Computed values

hexagonal K3N (space group P6_3/mcm, no. 193)
functional: DFT (PBEsol)
density of states within about 0.4 eV of the Fermi level: 0.828 states/eV per atom

tetragonal Sr3Al2O6 (space group I4/mmm, no. 139)
functional: HSE06 hybrid DFT
calculated band gap: 3.68 eV
expt.: Sr3Al2O6 (Pa-3): band gap 6.3 eV

tetragonal NiAl2 (space group I4/mmm, no. 139)
functional: HSE03
density of states within about 0.2 eV of the Fermi level: 0.327 states/eV per atom

tetragonal MnFe9Co2 (space group P4/mmm, no. 123)
functional: PBEsol+DMFT
largest lasting moment of a d shell in the paramagnet: 1.972 μB
largest instantaneous moment of a d shell: 2.593 μB

monoclinic Ni4Au2CuAgPb8 (space group C2/m, no. 12)
functional: DFT (PBEsol)
volume: 20.8 Å³ per atom

rhombohedral Sr5Mg (space group R32, no. 155), (10-10) slab, slab thickness = 6.0 Å
functional: DFT (PBEsol)
work function: 2.56 eV

triclinic WTlOBr4 (space group P-1, no. 2)
functional: r²SCAN+rVV10
density of states within about 0.4 eV of the Fermi level: 0.568 states/eV per atom

trigonal Au2In6Sn (space group P-3m1, no. 164), (10-10) slab, slab thickness = 16.1 Å
functional: r2SCAN meta-GGA
calculated band gap: 0.00 eV

monoclinic In2Al3P2As3 (space group C2, no. 5)
functional: DFT (PBEsol)
calculated smallest direct gap: 1.326 eV

Ga3NPAs (space group P3m1), Si substituting for As (site 1 of 2), 1 in 8
functional: DFT-LDA
remark: doubtful: the moment doesn't fit the electron count, so bands are partly filled on this k-mesh
net spin moment of the cell: 0.713 μB
largest spin moment on one atom: 0.203 μB

fluorite PuO2, neutral interstitial lithium (Li_i), 24-atom host supercell
functional: DFT (PBEsol)
net spin moment of the cell: 33 μB
largest spin moment on one atom: 3.874 μB

RhNiAl2 (space group P4/mmm), Fe substituting for Al (site 1 of 2), 1 in 12
functional: DFT (PBEsol)
density of states within about 0.4 eV of the Fermi level: 0.510 states/eV per atom
spin polarisation near the Fermi level: -16.93 %
net spin moment of the cell: 3.438 μB
largest spin moment on one atom: 2.910 μB